Calculated properties

monoclinic La3Cu2Zn7 [C2/m], (100) surface plane, 4.4 Å film
functional: HSE
remark: doubtful: it includes the strain energy of another functional's geometry
γ_surf: 0.99 J m⁻²